Computed values

compound & space group & case & functional & remark & result \\
\hline
the reaction HCHO* → HCO* + H* on Ru(0001) precovered with 1.3 dmpd per nm² & - & 1.59 nm² cell, dmpd: 2,4-dimethylpentadienyl & rev-vdW-DF2 & this method missed its lab check on clean surfaces' barriers & activation barrier from the adsorbed reactant 0.31 eV \\
porous organosilicate glass (SiCOH) with two methyl groups to three Si (modelled as Si27C18O45H54) & - & reaction Si-O + H2S → Si-SH + H-O of one molecule with one Si-O bond, at one 1.63 Å bond picked as typical, with the attacked Si bonded to 3 O and 1 C, and the leaving O to 2 Si at an angle of 143° to the bond & r2SCAN on r2SCAN+rVV10 geometries & barely checked against measurements; the glass is a bond-switching model; probably about 0.2 eV too low, to judge by coupled cluster on molecules & transition-state energy (relative to the free gas and the empty glass) 2.16 eV; activation barrier (from the molecule's lowest state beside the bond) 2.34 eV \\
wurtzite ZnO & P63mc & interstitial Pt, with the pure elements as reservoirs & rev-vdW-DF2 with HSE06 band edges & a lower state may be missing; not checked against measurements & most stable charge with Fermi level in mid gap 1 e \\
zinc-blende ZnSe & F-43m & Sn on Zn's site, net spin 0 μB at charge +2 and 1 μB at charge +1 & HSE06 + one-dimensional multiphonon theory & other routes probably dominate; such values missed their lab check badly, and real capture can be far faster & direct multiphonon capture cross-section at 300 K (hole capture at charge +1) 8e-24 cm²; direct multiphonon capture cross-section at 450 K (hole capture at charge +1) 2e-22 cm²; direct multiphonon capture coefficient at 300 K (hole capture at charge +1) 9.8e-17 cm³/s; activation energy of the capture cross-section near 300 K (hole capture at charge +1) 0.22 eV \\
gaseous ZrCl2(OH)2 & - & name: dichlorodihydroxozirconium & binary-encounter-Bethe (BEB) theory on G0W0 levels//ωB97X-D3(BJ) & not checked against measurements & total electron-impact ionization cross section at 12 eV 0.123 Å²; total electron-impact ionization cross section at 15 eV 2.11 Å²; total electron-impact ionization cross section at 20 eV 5.61 Å²; total electron-impact ionization cross section at 30 eV 10.3 Å²; total electron-impact ionization cross section at 50 eV 14.2 Å²; total electron-impact ionization cross section at 70 eV 15.1 Å² \\
monoclinic ZrO2 & P21/c & La on Zr's site next to N on O's site, charge -1, spin 1/2, on the O site with 4 Zr at a mean 2.21 Å, about C1 symmetry, nucleus: Zr with 6 O at 2.05 to 2.36 Å and 1 N at 2.19 Å, 2.19 Å from the atom with the most spin & PBEsol on HSE06 geometries & this charge is never the stable one; the isotropic part lacks core polarization & axial ⁹¹Zr hyperfine coupling b (A∥ = a + 2b) -0.95 MHz \\
O₂ on the Al/Cu-terminated (101) facet of the θ phase of CuAl₂ & - & - & detailed balance with unit sticking on optB88-vdW//rev-vdW-DF2 & the same calculation in rev-vdW-DF2 missed its lab check on binding energies; some starts fell apart, so it may be short-lived & log10 of the desorption rate constant in s⁻¹ (200 °C) -17.2; log10 of the desorption rate constant in s⁻¹ (300 °C) -11.3; log10 of the desorption rate constant in s⁻¹ (400 °C) -7.2 \\
MoCl₄···GeH₃Cl product complex formed by gas-phase abstraction from MoCl₅ by GeH₃ & - & multiplicity = 3 & PBE0-D3(BJ)//ωB97X-D3(BJ) & not checked against measurements & enthalpy at 298 K relative to the separated reactants -253.1 kJ/mol \\